First-principles data

amorphous In-Ga-Zn-O (In:Ga:Zn = 3:2:1), O atom (bonded to 1 In and 2 Ga; 2.75 Å from the defect) at interstitial H (charge -1; as H on metal; nearest metals In at 1.8 Å, Ga at 2.0 Å, Zn at 2.0 Å, Ga at 2.8 Å and Ga at 3.1 Å) | r²SCAN (remark: such values missed their lab check; a learned potential made the glass; usually not the lowest form at this charge) | ¹⁷O quadrupolar coupling constant C_Q: 6.29 MHz | η (EFG): 0.05
amorphous In-Ga oxide (In:Ga = 3:1), O atom (bonded to 2 In and 2 Ga; 3.74 Å from the defect) at interstitial H (charge -1; as a hydroxyl; nearest metals In at 2.4 Å, Ga at 2.6 Å, In at 2.6 Å, In at 2.7 Å and In at 2.8 Å) | r²SCAN (remark: such values missed their lab check; a learned potential made the glass; it may ionize in a larger cell; metals trap two of the electrons, and in HSE06 such forms are almost never as stable as charge +1) | ¹⁷O quadrupolar coupling constant C_Q: -4.10 MHz | η (EFG): 0.60
α-cristobalite SiO2(101) surface with 4.9 single silanol groups per nm², O atom (in C2H6GaO3; bonded to C and O) of the adsorbed product of the step O-GaMe2* + O3 → O-GaMe(OOOMe)* (earlier: GaMe3 binds at O-H and loses Me as CH4), adsorbed at an areal density of 0.61/nm² | HSE06 ΔSCF on r²SCAN+rVV10 geometries (remark: not checked against measurements; the product may have lower forms) | ΔBE(O 1s) vs. O bonded to O in O3(g): -2.68 eV
the reaction SiBrCH3* → SiCH3* + Br* on W(110) | RPBE//rev-vdW-DF2 (remark: no saddle, as the path falls straight to the products) | peak energy of the proposed reaction pathway with respect to the adsorbed reactant: 0.05 eV
Ge(100)-(2×1):H with H–Ge–Ge–H dimers, O atom (in HO3Ru; bonded to Ru, and to Ge of the surface) of reacted RuO4 (split into GeHO3Ru (with GeH from the slab, on Ge) and O (on Ge)), adsorbed at an areal density of 0.78/nm² | HSE06 ΔSCF on r²SCAN+rVV10 geometries (remark: not checked against measurements; other products may be lower; less sure, as electrons probably drifted into a level that the hole pulls down) | EB(O 1s) − EB(O 1s, O bonded to Ru in RuO4 gas): -5.53 eV
unpassivated, adsorbate-free Ge(001) surface, 2×1, reaction GeH4(g) → GeH3* + H* (dissociative adsorption; GeH3 goes to the B atom and H to the Ge atom) at the two atoms of one dimer (bare Ge and bare B), surface supercell of 2.56 nm² | r²SCAN+rVV10 (remark: not checked against measurements; one fragment hasn't reached its own site; other bonds change too) | ΔE_rxn from the separated reactants to the product: -1.10 eV
cubic lanthanum sesquioxide, N_O | r²SCAN with HSE06 band edges (remark: such peaks were too low in GaN; this method missed its lab check on levels) | luminescence peak if a centre of charge 0 captures an electron radiatively: 1.82 eV
cation-codoped polar orthorhombic ZrO2 containing La (12.5% of cation sites) and Mo (6.25% of cation sites), no applied stress, one SQS realization with cell contents Zr26La4Mo2O64 | r²SCAN+rVV10 | density: 6.052 g/cm³ | effective frequency of the polar lattice vibrations: 267 cm^-1
Na+Ga co-substituted ZnO in the zinc blende structure (cation site fractions: Na 16.7%, Ga 16.7%), no applied stress, one SQS realization with cell contents Zn32Na8Ga8O48 | GGA-PBEsol (remark: not checked against measurements) | unit-cell parameter a: 4.606 Å
Si(100)-(2×1):Cl with Cl–Si–Si–Cl dimers, I atom (bonded to Si of the surface) of reacted TiI4 (split into ClI3Ti (with Cl from the slab, with no bond to the surface) and I (on Si)), adsorbed at an areal density of 0.85/nm² | PBEsol ΔSCF on r²SCAN+rVV10 geometries (remark: not checked against measurements; other products may be lower) | core-level I 3d5/2 binding-energy shift (relative to I bonded to Ti in gaseous titanium tetraiodide): -1.23 eV
hydroxylated (-111)-oriented monoclinic HfO2 surface with 2.3 × 10¹⁴ terminal and 2.3 × 10¹⁴ bridging OH per cm², band of the bend of OH bonded to two Hf (the higher in wavenumber of 2 such; 3 modes per cell) at the reacting site before the step O-H* + TiCl4 → O-TiCl3* + HCl, simulation cell of 1.3 nm² | r²SCAN+rVV10 (remark: not checked against measurements) | IR band intensity per simulation cell (electric field along the surface normal): 3.8 km/mol
non-crystalline Ga-Zn oxide of metal composition Ga:Zn = 2:1, O atom (bonded to 1 Ga and 2 Zn; 3.88 Å from the defect) at an O vacancy holding one H (charge -1; as H on metal; the missing O was bonded to 2 Ga and 1 Zn; nearest metals Ga at 1.8 Å, Ga at 1.9 Å, Ga at 3.1 Å, Ga at 3.1 Å and Zn at 3.3 Å) | LAK on r²SCAN geometries (remark: such values missed their lab check; a learned potential made the glass; metals trap two of the electrons) | ¹⁷O quadrupolar coupling constant C_Q: 3.94 MHz
gaseous GeOF, name: fluorooxogermanium | binary-encounter-Bethe (BEB) theory on G0W0 levels//ωB97X-D3(BJ) (remark: this method missed its lab check) | peak value of the total electron ionisation cross-section Q_ion: 5.78 Å²
Ni(CH2CHCH2) adsorbed on Ni-precovered (15.6 nm⁻²) Si-terminated NiSi2(111), A = 1.15 nm² | rev-vdW-DF2 | minimum Ni(ads)-Ni(surf) bond distance: 2.33 Å | smallest bond length between Ni of the adsorbate and Si of the surface: 2.50 Å | smallest bond length between C of the adsorbate and Ni of the surface: 2.05 Å | longest Ni–C bond in the adsorbed species: 2.03 Å | longest C–H bond in the adsorbed species: 1.10 Å | maximum C–C bond distance in the adsorbate: 1.45 Å
Cd substituting for W in free-standing monolayer 2H-WS2 | HSE06 (remark: may be a broken-symmetry spin state; such sites, shapes and spins missed their lab check) | spin magnetic moment per supercell, charge state -2: 0.0 μB
hafnium zirconate (Pc), (Si_Hf + Al_Hf) complex, polar orthorhombic phase, Hf and Zr in alternate (001) planes, charge 0, spin 1/2, about C1 symmetry, nucleus: Zr with 7 O at 2.05 to 2.32 Å, 3.44 Å from the atom with the most spin | HSE06 (remark: a lower, rearranged state exists) | ⁹¹Zr quadrupole coupling constant CQ: -22.7 MHz | quadrupole asymmetry parameter: 0.87 | N↑ − N↓ in the atom's Voronoi cell: -0.001 electrons | s contribution to the site's PAW-sphere spin magnetisation: -0.001 electrons | d-orbital spin population in the atom's PAW sphere: -0.001 electrons
near-interface H interstitial in the m-HfO2(001)/a-SiO2 stack, d = 0.2 Å from interface 2 into a-SiO2, bonding: 1 O (q = +2), 1 Hf + 1 Si (q = -1) | HSE06 (remark: one site in one model; its rebonding leaves an atom further out short of a bond; the H stays a proton, with its electrons on the stack's own atoms; this method missed its lab check) | isotropic 29Si hyperfine splitting constant of the atom bearing the most spin density, in the 0 charge state: -1347.7 MHz
bare AlN(10-10) surface, Si atom (in C6H16NSi; bonded to 2 H and N, and to N of the surface) of reacted SiH3(NiPr2) (split into C6H16NSi (on Al and N) and H (on Al)), adsorbed at an areal density of 1.08/nm² | r²SCAN+rVV10 (remark: other products may be lower) | Si–H bond length: 1.48 Å | Si–N bond length: 1.87 Å | interatomic distance of the Si-N bond (adsorbate to substrate): 1.72 Å | vertical distance above the highest heavy atom of the adsorbate-free surface: 1.8 Å
amorphous SiOₓ with x = 1.5 (modelled as Si44O66), reaction Si-Si + H2 → Si-H + H-Si of one molecule with one Si-Si bond, at one 2.36 Å bond picked for a low transition state and for a low product, with the attacked Si bonded to 2 O and 2 Si, and the leaving Si to 2 O and 2 Si at angles of 100°, 101° and 108° to the bond, in the product | r²SCAN+rVV10 (remark: the glass is a bond-switching model) | distance of the leaving Si from the Si under attack: 3.59 Å | interatomic distance from the attacked Si center to the attacking H of the reacting molecule: 1.48 Å | H···H distance (attacking atom of the molecule to transferred atom): 3.92 Å | interatomic distance between the departing Si and the migrating H: 1.49 Å
one Br atom on a free-standing graphene sheet with the six carbons of one ring removed, in its as-landed position | r²SCAN+rVV10 | perpendicular distance to the sheet mid-plane: 0.00 Å | net atomic charge of Br from Bader analysis: 0.29 e | PAW-sphere magnetic moment of Br: 0.01 μB | closest Br···C contact distance between guest and sheet: 1.91 Å | maximum atomic displacement in the sheet: 0.12 Å | net spin magnetisation: 1 μB
4H-carborundum, (Mg_Si + F_C) complex, 4H polytype, charge 0, spin 1/2, on the hexagonal site of C and the quasi-cubic site of Si, about C1 symmetry, nucleus: Si with 4 C at 1.86 to 1.89 Å, 2.93 Å from the atom with the most spin | r²SCAN on HSE06 geometries (remark: this charge is never the stable one) | N↑ − N↓ in the atom's Voronoi cell: 0.018 electrons
wurtzite zinc monoxide, (Va_O + Na_Zn) complex, defect charge -1, Cs point symmetry | r²SCAN | mean separation of the defect's sodium atom from 3 neighbouring oxygen atoms: 2.169 Å | total magnetic moment (spin contribution): 0 μB
perovskite CaTiO3 with 1 La for Ca and 1 K for Ca in 8 formula units, lowest arrangement found, stress-free, space group R3 | r²SCAN+rVV10 (remark: not checked against measurements) | effective co-ordination number of lanthanum: 11.7 | maximum displacement d_max of La from its ideal site: 0.08 Å | average K–ligand bond length: 2.791 Å | shortest K bond length: 2.731 Å | effective co-ordination number of potassium: 11.9 | maximum displacement d_max of K from its ideal site: 0.07 Å
H interstitial in amorphous Al-Sn-Zn-O (Al:Sn:Zn = 1:2:4), site mean | HSE06 (remark: a learned potential made the glass; not checked against measurements; a larger cell would probably lower r2SCAN's barrier at some sites) | ΔE‡ of the lowest-barrier hop from H on metal to hydroxyl, defect charge -1: 0.93 eV